Computed values

Sc(CO₃)F (Pmma, #51); HSE06; calculated band-gap energy 5.76 eV
SrSnBi₂ (P4/mmm, #123); r2SCAN; atomic volume 31.2 A^3/atom
Cs₂PoSeS (C2/m, #12); HSE06; calculated band-gap energy 1.14 eV
CsCl-type LaTl; phonons alone in r2SCAN, at 300 K; r2SCAN electron mean free path at 300 K 6.2 nm